First-principles data

TlIn18Sb5S36 (Pm, monoclinic), (100) face by DFT-r2SCAN (remark: may be polar) -> surface energy 0.3 J/m²
Cs2Cd3Te4 (Ibam, orthorhombic) by r²SCAN+rVV10 -> net moment 0.0 μB per atom
Mg31Pd2Zr15O64 (P1) by DFT-HSE06 -> calculated band gap 2.5 eV
CsNaLiAlO3 (C2/m) by PBE0 -> volume 16 Å³ per atom
Hg(NO3)2 (P42/nmc, tetragonal) by r²SCAN+D4 -> energy of formation -0.3 eV per atom
Bi5Ti2Ta15Nb2O54 (P1, triclinic), (001) face by DFT-r2SCAN -> surface energy 1.0 J/m²
PbSi2O5 (Pnna, orthorhombic) by DFT-HSE06 -> energy of formation -2.4 eV per atom
TlAgCd2Se2S2 (Fmm2, orthorhombic), (113) face by DFT-r2SCAN -> surface energy 0.4 J/m²
YB (R-3m, rhombohedral) by r²SCAN+D4 -> net moment 0.0 μB per atom
Mg2SeS (R-3m, rhombohedral) by r²SCAN+rVV10 -> shear modulus 53 GPa, Young's modulus 128 GPa
Nb4MoGe3 (I4/mcm, tetragonal) by DFT-r2SCAN -> density 8.73 g/cm³, energy above competing phases -12 meV/atom, cohesive energy 5.86 eV/atom, states at Fermi level 0.60 per eV per atom
HfSb2 (hafnium diantimonide) (Cmcm, orthorhombic), (010) face by r²SCAN+rVV10 -> surface energy 0.2 J/m²
LiCuMgSiO4 (Pc) by DFT-r2SCAN -> density 3.65 g/cm³, energy above competing phases 105 meV/atom, cohesive energy 5.27 eV/atom
Ca5V3O13 (P-6, hexagonal) by r²SCAN+rVV10 -> hole self-trapping energy 1.24 eV, depth of the self-trapped hole's level 2.32 eV
ReSiP (P3m1, trigonal) by r²SCANh -> volume 16 Å³ per atom
RbAgPtS3 (P21/m, monoclinic) by DFT-r2SCAN -> bulk modulus 36 GPa
Ca3PdSnO6 (C2/c) by r²SCAN+rVV10 -> bulk modulus 103 GPa
GaCl2F (P63/m, hexagonal) by DFT-HSE06 -> calculated least direct gap 5.37 eV
Ba3Al12S20 (Pm, monoclinic) by DFT-r2SCAN -> volume 23 Å³ per atom
Ge2SiO6 (P42/mnm) by r²SCAN+rVV10 -> net moment 0.0 μB per atom
Ca5Ga2HI (I4/mcm) by DFT-PBEsol -> energy of formation -0.6 eV per atom
PtGaSe (Pmn21, orthorhombic) by DFT-r2SCAN -> energy of formation -0.5 eV per atom
Mg4Ge2Te3 (P63/mmc, hexagonal) by DFT-HSE06 -> calculated band gap 0.0 eV
Ti2Si2O7 (P-1, triclinic) by r²SCAN+U -> density 3.59 g/cm³
CaTiAl4 (P4/nmm, tetragonal) by DFT-r2SCAN -> energy of formation -0.2 eV per atom
Li3VO4 (lithium orthovanadate) (I-42m, tetragonal), neutral v_{O} by DFT-PBEsol -> change of the net moment by a vacancy 0.00 μB
CsSc4Fe2Te2 (P4/mmm, tetragonal) by DFT-r2SCAN (remark: the magnetic order is undecided) -> net moment 0.1 μB per atom
Hf3TiB8O20 (P1) by DFT-r2SCAN -> shear modulus 142 GPa, Young's modulus 353 GPa
K5NaLiAl3Ge2O12 (P1, triclinic) by DFT-r2SCAN -> energy of formation -2.4 eV per atom
Ag5In5Sn2(SO4)12 (P2/m, monoclinic) by DFT-HSE06 -> calculated band gap with spin-orbit coupling 3.62 eV, density 3.98 g/cm³, energy above competing phases 28 meV/atom
ThHfTa2N6 (Pmc21, orthorhombic), (100) face by DFT-r2SCAN -> surface energy 1.4 J/m²
Ni5N (Cmmm, orthorhombic) by DFT-r2SCAN -> energy of formation 0.1 eV per atom